Calculated properties

compound & space group & case & functional & computed minimum direct band gap [eV] \\
\hline
ordered Cd0.5Hg0.5Se & P-4m2, #115 & external pressure of 3 GPa & B3LYP & 1.124 \\